Crystal  Space group  Case  Functional  Remark  Result
slab model of the orthorhombic Pca21 Hf0.5Zr0.5O2 (101) surface (free-standing, 8 cation layers)  -  c as the polar axis, Hf and Zr alternating plane by plane, 1 O removed from each face of the 37 Å² slab cell with 2 Cl added for each one  r2SCAN+rVV10  not checked against measurements; it may have no barrier to the lower form; only metastable  effective co-ordination number of cation layer 7, counting inwards from the face with positive bound polarisation charge 6.2; effective co-ordination number of cation layer 8, counting inwards from the face with positive bound polarisation charge 5.7
reconstructed clean β-Si3N4(0001) surface after adsorption of 4.7 HF molecules per nm²  -  reaction HF(g) → HF(surface, split or whole), surface area of 1.50 nm² per cell  (RPA+rSE)@PBEsol//r2SCAN+rVV10  not checked against measurements; a rebuilt layer, which a real surface needn't reach; its edge-sharing tetrahedra may be unusually reactive  ΔEr averaged over coverage from 0 to this value -3.96 eV
zircon-type ZrSiO4  -  Al replacing Si paired with a H interstitial defect (Al_Si–H_i), ground-state configuration in each charge state  HSEsol  not checked against measurements  relaxation volume ΔV_rel of the 0 charge state 5.3 Å^3; biaxial strain coefficient of the formation energy, (001) plane, tensile strain positive, charge state q = 0 -57 meV/%; strain sensitivity of the defect formation energy under [100] uniaxial tensile stress, signed minimum over orientations (q = 0) -58 meV/%; maximum ∂E_form/∂ε over orientations, uniaxial tension along [100] with lateral relaxation, charge state 0 4 meV/%
α-Al2O3  R-3c  C on Al's site next to a vacancy of Al, in its lowest form at each charge  HSE06  not checked against measurements  E(-/2-) - E_VBM 1.68 eV; pressure coefficient of the (-1/-2) transition level relative to the valence band maximum 4 meV/GPa; pressure coefficient of the depth of the (-1/-2) charge transition level below the conduction band edge 47 meV/GPa
cyclo[CCCH2CHCCCHCH]_ad → CCH2CHCCCHCHC_ad on the (100) surface of Ir  -  -  rev-vdW-DF2  this method missed its lab check  activation energy from the adsorbed reactant 1.25 eV
the reaction Al(iPr-amd)(C2H5)* → Al(iPr-amd)* + C2H5* on Al/Cu-terminated θ-CuAl2(101)  -  iPr-amd: N,N'-diisopropylacetamidinate  rev-vdW-DF2  this method missed its lab check  activation energy from the adsorbed reactant 0.86 eV
SiGe  F-43m, cubic  recoiling Si atom, PKA coordinated by 4 Ge, 144-atom supercell, 0 K, recoil direction [-1 0.15 0.55], 46° from the direction to a bonded neighbor, impact parameter 1.1 Å with the Ge atom 4.5 Å ahead, single trajectory, PKA energy 29.7 eV  r2SCAN molecular dynamics  -  number of germanium vacancies remaining 0.00; number of silicon vacancies remaining 0.00; final count of defect atoms (interstitials + shifted atoms + antisites) 4; like-atom replacement count 1; final distance of the primary recoil atom from its original lattice site 1.3 Å
wurtzite GaN  -  As replacing N paired with P replacing N (AsN–PN), charge state +1, total spin 1/2, approximate point group C1  PBEsol on HSE06 geometries  -  spin population summed over all As atoms 0.26 electrons; spin population summed over all Ga atoms 0.20 electrons; spin population summed over all N atoms 0.32 electrons; spin population summed over all P atoms 0.23 electrons
amorphous indium zinc oxide with an atomic In:Zn ratio of 5:1  -  O atom (neighbours Zn at 2.02 Å (which has 4 O), In at 2.09 Å (6 O), In at 2.21 Å (6 O), In at 2.29 Å (6 O)), pristine structure from quench run 6, 1 eV line broadening, absolute energy scale set by the measured peak of ZnO  r2SCAN with a full core hole  such values missed their lab check; a learned potential made the glass  leading-edge position of the O K-edge XAS at σ_abs = 0.25 Mb 531.79 eV; centre of gravity of the oxygen K-edge X-ray absorption spectrum over 528–548 eV 538.17 eV; O K-edge NEXAFS peak position (1st of 2) 533.9 eV; E_peak (O K-edge XAS, 2nd of 2 peaks) 538.0 eV
alpha-GeTe  R3m, rhombohedral  O replacing Te (OTe)  DD-RSH-CAM  a further charge may be stable; this method missed its lab check  most positive stable charge state 0.00 e; q_min (lowest stable charge state) -3 e
α-cristobalite SiO2(101) with 4.9 single silanols per nm²  -  C atom (in C8H19MoN2S; bonded to 3 H and C; one of 6 alike) of the adsorbed product of the step O-Mo(NtBu)2(NMe2)* + H2S → O-Mo(NtBu)2(SH)* + HNMe2 (earlier: Mo(NtBu)2(NMe2)2 binds at O-H and loses NMe2 as HNMe2), coverage 0.61 per nm²  r2SCAN ΔSCF on r2SCAN+rVV10 geometries  not checked against measurements; the product may have lower forms  core-level C 1s binding-energy shift (relative to C bonded to 3 H and C in gaseous Mo(NtBu)2(NMe2)2) 0.15 eV; initial-state part of the C 1s shift (relative to C bonded to 3 H and C in gaseous Mo(NtBu)2(NMe2)2) 0.58 eV; final-state (screening) part of the C 1s shift (relative to C bonded to 3 H and C in gaseous Mo(NtBu)2(NMe2)2) -0.43 eV
reaction Ru(C6H6)(chd)* → Ru(cyclo[CCHCHCHCHCH])(chd)* + H* on Al-terminated RuAl(100) precovered with 22.3 Ru per nm²  -  1.61 nm² cell, chd: 1,3-cyclohexadiene  rev-vdW-DF2  this method missed its lab check on clean surfaces' barriers; the barrier may be far too high, as the path may not begin at the reactant's lowest pose; the program warned about an electronic state; the search may have missed a lower arrangement of the layer; a lower path, on which other bonds change too, may exist; the barrier may be too low, as DFT didn't follow the whole path  transition-state energy referenced to the vapor-phase reactant -5.32 eV
surface reaction HCl(a) → Cl(a) + H(a) over Si-terminated IrSi(011) (cell axes b < a < c) precovered by P at 10.2 per nm²  -  in-plane cell area 1.57 nm²  r2SCAN+rVV10//rev-vdW-DF2  not checked against measurements; the surface itself rearranges; the layer rearranges into a higher form than its reference, and a lower one may exist; an adsorbed state may be short-lived  reaction energy with each species adsorbed separately -0.23 eV
amorphous gallium zinc oxide with an atomic Ga:Zn ratio of 1:1  -  O atom (bonded to 1 Ga and 2 Zn at 1.88 to 1.96 Å), quenched structure 4, no defects  r2SCAN with semicore states  such values missed their lab check; a learned potential made the glass  ¹⁷O quadrupolar coupling constant C_Q 4.57 MHz
zinc blende GaP  F-43m, cubic  Nb replacing Ga (NbGa), under the most favourable growth conditions for the dopant, Δμ_Nb = -1.22 eV and Δμ_Ga = -0.06 eV relative to the elemental phases  r2SCAN with HSE06 band edges  not checked against measurements  formation energy (charge +2, Fermi level at VBM) 1.99 eV; formation energy (charge +1, Fermi level at VBM) 2.08 eV; formation energy (charge 0, Fermi level at VBM) 2.63 eV; formation energy (charge -1, Fermi level at VBM) 4.76 eV; E_form (EF at midgap) 2.63 eV
cation-deficient wurtzite Al0.75Sc0.25N with 2.08% of cation sites vacant to compensate Si on 6.25% of cation sites  -  (0001) epitaxial film, -2% biaxial strain, alloy modeled by one Al32Sc12Si3N48 SQS, polarization reversal of 48 formula units along the lowest path found without constraints  r2SCAN  not checked against measurements  activation barrier for ferroelectric switching 70.3 meV per formula unit